Simulation summary

formula & symmetry & case & theory & remark & result \\
\hline
perovskite CaTiO3 with 1 Pb for Ca in 8 formula units & - & stress-free, space group Pm, pseudocubic axes a ≤ b ≤ c & PBEsol & not checked against measurements; the perovskite cell's tilts and polarity may come from its cation order; includes local shifts around the defects & polar displacement parallel to a averaged over titanium sites 0.000 Å; average b-axis polar displacement of titanium atoms 0.054 Å; c component of the average Ti polar displacement 0.051 Å \\
alpha-germanium & - & cadmium at a substitutional site (CdGe), at the measured lattice, charge 0, spin 1, about C3v symmetry, nucleus: Ge with 4 Ge at 2.41 to 2.45 Å, 2.41 Å from the atom with the most spin, mean of 3 alike & HSE06 & probably depends on the cell's size; sensitive to the k-mesh & Voronoi spin population of the atom 0.010 electrons; site-projected net spin of s character (PAW sphere) -0.001 electrons; p-orbital spin population in the atom's PAW sphere 0.004 electrons; d contribution to the site's PAW-sphere spin magnetisation 0.002 electrons \\
SiC & P63mc & interstitial F at the C core of the basal 90° Shockley partial, 4H polytype, Burgers vector 1/3⟨1-100⟩, line along ⟨11-20⟩, glide plane (0001), core structure: glide set, with the double-period reconstruction, one defect per 12.3 Å of line & r²SCAN & - & shortest interatomic distance to F at the core in charge state 0 1.61 Å; q_Löwdin(F) at the dislocation core, defect charge q = 0 -0.44 e; Hirshfeld magnetic moment of F at the dislocation core in charge state 0 0.05 Bohr magnetons; core-centre distance of the minimum-energy site, charge 0 0.7 Å; excess Voronoi cell volume in the defect-free core at its preferred segregation site (charge state 0) 0.9 % \\
bare TiN(100) & - & surface N atom (bonded to 5 Ti, and to Ti of the adsorbate; level with the adsorbate-free surface's top heavy atom) beside intact adsorbed TiF4, coverage 0.86 per nm² & r²SCAN+rVV10 & - & min. N-Ti bond distance 2.03 Å; longest N–Ti bond length 2.20 Å; r(N_surf–Ti_ads) 1.88 Å \\
surface step RuH2* + H* → RuH* + H2* on the Al/Ru-terminated (110) face of RuAl & - & - & harmonic transition-state theory on RPBE//rev-vdW-DF2 & probably too high; only an estimate, as no saddle converged & log10 of the forward rate constant in site⁻¹ s⁻¹ at 200 °C and unit coverages 2.3; log10 of the forward rate constant in site⁻¹ s⁻¹ at 300 °C and unit coverages 4.8; log10 of the forward rate constant in site⁻¹ s⁻¹ at 400 °C and unit coverages 6.5; log10 of the reverse reaction rate per site in s⁻¹ at unit coverages and 300 °C 6.3 \\
amorphous InGaZnO4 with 6.9 OH per nm² & - & surface Zn atom (bonded to 4 O; 2.5 Å below the adsorbate-free surface's top heavy atom) beside the adsorbed product of the step O-AlEt2* + H2O → O-AlEt(OH)* + C2H6 (earlier: AlEt3 monomer binds at O-H and loses Et as C2H6), coverage 0.86 per nm² & r²SCAN on r²SCAN+rVV10 geometries & one small patch, and a learned potential made the glass; the surface is metastable, as it has a lower form; the product may have lower forms & Zn Bader charge (ground state) 1.31 e; q_Bader(Zn) with the core hole (hole charge included) 1.91 e \\
hexagonal La2O3 & P-3m1 & Mn on La's site, charge +2, spin 1, about C3v symmetry, nucleus: O with 1 Mn at 1.73 Å and 3 La at 2.46 Å, 1.73 Å from the atom with the most spin & HSE06 & - & ¹⁷O A_iso -3.78 MHz; A_dip(¹⁷O) (A∥ = A_iso + 2A_dip) 7.82 MHz; ¹⁷O quadrupolar coupling constant CQ -6.48 MHz; η 0.00; Voronoi spin population of the atom 0.046 electrons; site-projected net spin of s character (PAW sphere) 0.001 electrons \\
short-circuited RuO2(100)/Hf0.5Zr0.5O2(001)/RuO2(100) capacitor with a polar Pca2_1 film and O-terminated electrodes & - & 8 cation planes thick, ordered alloy, rutile RuO2 strained to fit the film, abrupt single-domain model, polarization counted from cubic fluorite, with 1/2 O removed and 1/2 F added for each outermost cation at its top interface, polarized away from the top interface & r²SCAN+rVV10 & not checked against measurements & normal component of the zero-field polarization for the geometry of the film's central layers, measured from centrosymmetric cubic fluorite 41.5 μC cm⁻²; strain normal to the interface at the film's mid-thickness, taking bulk with the same in-plane lattice as zero 0.3 %; bulk-averaged out-of-plane polar cation–anion offset Δz_bulk 0.29 Å \\
pristine rhodium (111) substrate & - & surface Rh atom (bonded to 9 Rh, and to C of the adsorbate; level with the adsorbate-free surface's top heavy atom; one of 6 alike) beside the adsorbed product of the step AlMe2* → AlMe* + Me* (earlier: AlMe3 monomer dissociates at its bond to Me), surface coverage 1.01 nm⁻² & PBEsol ΔSCF on r²SCAN+rVV10 geometries & its lab check passed, but had no case like this; the product may have lower forms & Rh 3d5/2 core-level binding energy (CLBE, Fermi-level reference, aligned to one measured peak) 306.96 eV; rhodium 3d5/2 core-electron binding energy shift (ΔCEBE) from the same level in the substrate -0.26 eV \\
gaseous CoCp(CO)(OH2)⁺ & - & doublet, cation of: aqua(carbonyl)(cyclopentadienyl)cobalt & B2GP-PLYP-D3(BJ)//ωB97X-D3(BJ) & spin-contaminated & electronic energy of the quartet relative to the doublet 0.38 eV \\
gas-phase ligand-exchange reaction TiBr4 + In(CH3)3 → Ti(CH3)Br3 + In(CH3)2Br & - & - & ωB97M-V//ωB97X-D3(BJ) & not checked against measurements; part of the path wasn't followed, so the barrier may be higher & 298 K enthalpy of the transition structure on the singlet PES relative to infinitely separated reactants 4.1 kJ mol⁻¹ \\
F substituting for Se in an isolated 2H-WSe2 monolayer biaxially stretched by 2% & - & - & HSE06 & a lower bound, as the guest's own compounds aren't counted; not checked against measurements & ΔEf, neutral charge state, W-rich, F supplied by F2 gas -1.00 eV; ΔEf, neutral charge state, Se-rich, F supplied by F2 gas -0.04 eV \\
third intermediate (INT3) in the aqueous cleavage of the Si-N bond of Si(NHSiH3)2(NH2)-NH2, a silicon nitride cluster model, by the H2PO4⁻ anion & - & 3 further explicit waters, etchant at 1 mol/L, associative path; at this point: adduct & ωB97M-V/SMD//B3LYP-D4 & - & Si–N(leaving group) Wiberg bond index 0.45; q_IAO(central Si) 1.73 e; IAO-derived partial atomic charge on the N being displaced -0.77 e; WBI(Si–O, new bond) 0.67 \\
Sn–O bond cleavage in SnF3-OSn(OH)3 (a cluster model of SnO2) by HF in aqueous solution & - & pathway with the entering group first bound to the metal, at 1 M etchant with 3 more explicit waters & r²SCAN-D4/SMD//B3LYP-D4 & this method missed its lab check; the metal has fewer neighbors than in many solids, so may react far more easily than its film; the metal may hold too few waters; ωB97M-V's barriers on metals are below measured ones; forms with a further bridge, which can be much lower, were left out & overall free-energy barrier ΔG‡ (25 °C, largest climb from the reactants or any earlier minimum) 70.6 kJ mol⁻¹; per-bond log10 TST rate (rate in s⁻¹) for 1 M etchant at T = 25 °C 0.4 \\
monoclinic zirconium dioxide & P21/c, No. 14 & silicon atom occupying a zirconium lattice site neighboring a germanium atom occupying a zirconium lattice site (SiZr–GeZr), charge -1, spin 1/2, about C1 symmetry, nucleus: O with 1 Ge at 1.87 Å and 2 Zr at 2.09 to 2.13 Å, 1.87 Å from the atom with the most spin & DD-PBE0 on HSE06 geometries & this charge is never the stable one & ¹⁷O A_iso -18.3 MHz; A_dip(¹⁷O) (A∥ = A_iso + 2A_dip) -9.84 MHz; ¹⁷O quadrupolar coupling constant CQ -2.87 MHz; Voronoi spin population of the atom 0.057 electrons \\
the reaction MoHCp(CO)3* → MoH(CO)3* + (Cp)* on Mo(110) precovered with 11.4 O per nm² & - & 1.75 nm² cell & harmonic transition-state theory on RPBE//rev-vdW-DF2 & a bond is so stretched that an adsorbate may be little more than its pieces; it may split as it lands; the layer has a lower arrangement that the search missed; the barrier may be far too high, as the path may not begin at the reactant's lowest pose; the layer rearranges into a higher form than its reference, and a lower one may exist; DFT didn't follow the whole path; may be too fast, as any rise to the separated fragments isn't counted & log10 of the forward rate coefficient in s⁻¹ at 200 °C -35.8; log10 of the forward rate coefficient in s⁻¹ at 300 °C -27.2; log10 of the forward rate coefficient in s⁻¹ at 400 °C -21.2 \\
Ni(CO)3···N2H4 precursor complex on the gas-phase oxidative-addition pathway to Ni(NH2)2(CO)3 & - & in the singlet electronic state & PW6B95-D3(BJ)//ωB97X-D3(BJ) & not checked against measurements & H(298 K) − ΣH(free reactants, 298 K) -51.2 kJ mol⁻¹ \\
Sr- and Ta-codoped o-Hf0.5Zr0.5O2 (Pca2₁), Sr at 3.12% and Ta at 6.25% of the cation sublattice & - & cell and ions relaxed to zero stress, single Zr15Hf14Ta2SrO64 SQS cell & HSE06 & not checked against measurements & bulk modulus K (VRH) 204 GPa; G_VRH 109 GPa \\
surface step Si2H6* + F* → SiH3SiH2* + HF* on the Si-terminated Mo3Si(110) surface carrying 14.8 preadsorbed F per nm² & - & slab cell with a surface area of 1.35 nm² & r²SCAN+rVV10//rev-vdW-DF2 & the same calculation in rev-vdW-DF2 missed its lab check on clean surfaces' barriers; the layer has a lower arrangement that the search missed; the barrier may be too high, as the path starts above the reactants' lowest state; the surface itself rearranges; the layer rearranges into a higher form than its reference, and a lower one may exist; may include a further rebuilding of the surface; the clean surface was searched harder than the layer; it binds differently on the clean surface & change in apparent activation energy relative to the clean surface, both measured from the gas phase 2.65 eV \\
a-Sc2O3 & - & one Ar atom & rev-vdW-DF2 on r²SCAN+rVV10 geometries & not checked against measurements; a learned potential made the glass & solution energy E_sol at the lowest-energy site (gas-phase reference, negative = bound, median over 5 simulation cells) 2.13 eV \\
initially unpassivated ZrN(100) with bromine adsorbed to an areal density of 14.3 atoms/nm² & - & 0.84 nm² slab cell & r²SCAN+rVV10 & a rebuilt layer, which a real surface needn't reach; its electronic state is in doubt & mean Bader charge before the modification, lifted surface Zr bonded to 4 Br of the added atoms 1.99 e; mean net Bader charge after modification, lifted surface Zr atoms bonded to 4 added Br atoms 2.32 e; ⟨d(Zr–N)⟩ before modification (unbroken back bonds, lifted surface Zr bound to 4 added Br) 2.293 Å; Zr–N bond length following modification, averaged over the intact back bonds of raised surface Zr bonded to 4 added Br 2.053 Å \\
amorphous mixed oxide of indium, gallium and zinc in the atomic proportions 1:1:4 & - & Ga atom (with a share of the trapped electrons; neighbours O at 1.91, 1.93 and 1.95 Å; nearest metal Zn at 2.52 Å; 2.56 Å from the defect) at interstitial H (charge -1; as a hydroxyl; nearest metals Zn at 2.4 Å, Ga at 2.6 Å, Zn at 2.6 Å, Ga at 2.7 Å and Zn at 2.8 Å) & r²SCAN & such values missed their lab check; a learned potential made the glass; the structure isn't a minimum in HSE06; it may ionize in a larger cell; metals trap two of the electrons, and in HSE06 such forms are almost never as stable as charge +1; includes a lasting rearrangement of the glass & C_Q(⁷¹Ga) -26.5 MHz; quadrupole asymmetry parameter η 0.47 \\
Ir(111) with a (2×2) O adlayer at quarter-monolayer coverage in fcc hollows & - & band of the bend of CH bonded to two C and Ru (the 6th highest in wavenumber of 6 such; 3 modes per cell) at the reacting site after the step Ru(EtCp)2 → C14H17Ru* + H* (Ru(EtCp)2 dissociates at a C-H bond of an ethyl's CH3), 1.0 nm² per periodic cell & rev-vdW-DF2 & such values missed their lab check in r2SCAN+rVV10; the product may have lower forms & intensity-weighted band centre (harmonic) 793 cm^-1 \\
amorphous In-Ga-Zn oxide (In:Ga:Zn = 1:4:1) & - & 12 O atoms (those within 4 Å of the defect) at an O vacancy (charge 0; the missing O was bonded to 1 In, 1 Ga and 1 Zn; nearest metals Ga at 1.5 Å, In at 1.6 Å, Zn at 2.2 Å, Ga at 3.3 Å and Ga at 3.6 Å) & r²SCAN & not checked against measurements; a learned potential made the glass & mean O 1s binding energy shift in the initial-state approximation, relative to the same atoms without the defect 0.15 eV \\